r²SCAN run on tetragonal Nb₅Cu (P4/mmm), (110) surface, 4.7 Å film finished: E_surf = 2.26 J/m^2
LDA run on hexagonal TiCrAlC (P-6m2) finished: density of states within about 0.2 eV of the Fermi energy = 0.698 states/eV per atom